Calculated properties

When LiCaPuF₈ [C2] is calculated with r2SCAN shifted to the HSE06 gap, the absorption threshold for vertical transitions at α = 1 μm⁻¹ is 3.27 eV, the theoretical excess of the optical onset over the energy gap is 0.07 eV, the absorption threshold for vertical transitions at α = 10 μm⁻¹ is 4.54 eV, the optical absorption coefficient for vertical transitions at a wavelength of 589 nm is 0.00 per μm and the η_max of an ideal 0.5 μm thick solar cell (direct transitions only) is 1.8 %.